| Formula | Space group | Case | Method | Remark | Result | experiment |
|---|---|---|---|---|---|---|
| Rh7Co | Fm-3m, No. 225 | neutral Co_Rh center (next to 2 Co and 10 Rh), 32 atoms per supercell | DFT (r2SCAN) | not the ground state; doubtful | net spin magnetic moment per cell 17.93 Bohr magnetons | - |
| tricopper silicide | C2/m, No. 12 | Zn_Si center, site fraction 1/8 | DFT (r2SCAN) | - | cell length a 5.096 Å; lattice parameter b 5.088 Å; unit-cell edge length c 7.610 Å; doped-site bond distance d_avg, averaged over the 12 nearest neighbours 2.574 Å; ΔV_atom/V_atom 0.175 % | - |
| SrAlGa5 | P4mm | - | optB88-vdW | - | density of states within about 0.4 eV of the Fermi energy 0.314 states/eV per atom | - |
| Mg3PdGa2Al3 | P-62m, No. 189 | - | PET-OMat-S (machine-learned potential) | - | lowest ω_opt(Γ) (< 0 if imaginary) 101.8 cm^-1 | - |
| MgYIr4 | F-43m, No. 216 | - | hybrid DFT (HSE06) | - | density of states within about 0.4 eV of the Fermi energy 0.603 states/eV per atom | - |
| Hf3B2 | P4/mbm, No. 127 | - | HISS | - | cell volume per atom 14.6 A^3/atom | - |
| V3Mn4Ga | Pmmm | - | DFT (r2SCAN) | doubtful | density of states within about 0.4 eV of the Fermi energy 0.487 states/eV per atom; spin polarization P close to the Fermi level 14.25 %; largest on-site spin moment 3.044 Bohr magnetons | - |
| Zr2Zn3Ga3 | Pmmm, No. 47 | Tl_Ga center (next to 2 Ga, 6 Zn and 4 Zr), site fraction 1/12 | PET-MAD-S 1.6 (machine-learned potential) | - | ΔE_sub 1.13 eV | - |
| VPd11 | Cmmm | - | MEAM (force field) | - | bulk elastic modulus 205 GPa | - |
| YTi2Ir2 | I4/mmm, No. 139 | - | DFT (PBEsol) | - | lowest ω_opt(Γ) (< 0 if imaginary) 99.32 cm^-1 | - |
| RhCoZnGa | F-43m, No. 216 | Hg_Ga center, site fraction 1/8 | MACE-MPA-0 (machine-learned potential) | - | ΔE_sub 2.22 eV | - |
| FeSeS | P213, No. 198 | (001) surface plane, d_slab = 5.5 Å | hybrid DFT (HSE06) | - | calculated direct band gap 2.737 eV | - |
| La2Rh4CuSn3 | P-4m2, No. 115 | neutral v_Rh center (site 1 of 3), 30-atom simulation cell, with respect to the elemental phases | SevenNet-l3i5 (machine-learned potential) | doubtful: it relaxed to a cell whose proportions differ from the given one's by over 8% | E_form 1.18 eV | - |
| cubic perovskite potassium vanadium trifluoride | - | neutral Va_F center, 40-atom simulation cell, with respect to the elemental phases | r2SCAN+rVV10 | not the ground state | E_form 6.37 eV | - |
| CsMnInCl6 | P312, No. 149 | (11-20) surface plane, d_slab = 9.8 Å | DFT (PBEsol) | - | magnetization M 0.56 μB/atom | - |
| melilite-type dibarium magnesium disilicate | - | Ge_Si center, site fraction 1/8 | r2SCAN+D3(BJ) | - | calculated largest Eg near the Fermi energy 5.097 eV; calculated energy gap between occupied and unoccupied states 5.097 eV | Ba2MgSi2O7 (phase not stated): band gap 7.44 eV (approximate, host of Eu-doped phosphor, photoluminescence excitation) |
| Sc2Au2Zn3 | C2/m | (100) surface, 13.2 Å film | mBEEF | - | calculated E_gap 0.00 eV | - |
| tungsten dinitride | Fd-3m, No. 227 | As_N center, site fraction 1/16 | hybrid DFT (HSE06) | - | calculated largest Eg near the Fermi energy 0.429 eV; calculated energy gap between occupied and unoccupied states 0.429 eV | - |
| Pd8Au2Te | C2/m, No. 12 | (100) surface plane, d_slab = 20.6 Å | DFT (r2SCAN) | - | average nearest-neighbour interatomic distance 2.731 Å; slab thickness d between the centres of the outermost atoms 19.86 Å; minimum interatomic distance 2.643 Å | - |
| CoIn5 | I4/mcm | Cu substituting for Co, 1 in 4 | rMS-RPBEl | - | density of states within about 0.4 eV of the Fermi energy 0.450 states/eV per atom | - |
| aragonite CaCO3 | Pnma | (001) surface, 11.9 Å film | r2SCAN+D3(BJ) | - | ionisation energy 5.26 eV | - |
| Fe6Co2Pt | Immm, No. 71 | - | DFT (PBEsol) | - | magnetization M 2.21 μB/atom | - |
| SnGeSSe3 | P3m1, No. 156 | Sb_Sn center (next to 3 S and 3 Se), dopant: Sb, 16.7% | DFT-LDA | - | calculated energy gap between occupied and unoccupied states 0.000 eV | - |
| MgAlGaHfO6 | R3 | - | hybrid DFT (HSE06) | - | cell volume per atom 10.1 A^3/atom | - |
| BaCa3Al8 | Cm, No. 8 | Zn_Al center (site 2 of 4), site fraction 1/24 | r2SCAN+SOC | doubtful: it includes the strain energy of another functional's geometry | ΔE_sub 0.18 eV | - |
| KNa7O4 | Imm2, No. 44 | - | r2SCAN+rVV10 | - | calculated E_gap 1.38 eV | - |
| Ag2CuPSe4 | I-4, No. 82 | As_P center, site fraction 1/5 | hybrid DFT (HSE06) | doubtful: it includes the strain energy of another functional's geometry | ΔE_sub 0.30 eV | - |
| Na2PdNiO4 | P2/m | Cu substituting for Pd, 25% Cu | DFT (PBEsol) | - | spin polarization P close to the Fermi level 29.78 %; largest on-site spin moment 1.226 Bohr magnetons | - |
| CZSiS | Pmn21, No. 31 | I_S center (site 2 of 3), site fraction 1/16 | r2SCAN+D4 | - | net spin magnetic moment per cell 1 Bohr magnetons; largest on-site spin moment 0.250 Bohr magnetons | - |
| cubic Cs2NaAlF6 | Fm-3m, No. 225 | (110) surface plane, d_slab = 12.1 Å | DFT (r2SCAN) | - | ionisation energy 7.40 eV | - |
| TiNb2Ru3 | P4/mmm | Mn substituting for Ti, 1 in 4 | DFT (PBEsol) | - | density of states within about 0.4 eV of the Fermi energy 0.926 states/eV per atom; spin polarization P close to the Fermi level 3.25 %; net spin magnetic moment per cell 4.68 Bohr magnetons; largest on-site spin moment 3.676 Bohr magnetons | - |
| Ag3Cu2 | P4mm, No. 99 | (110) surface plane, d_slab = 8.1 Å | MS-PBEl | doubtful: it includes the strain energy of another functional's geometry | surface formation energy 1.07 J/m^2 | - |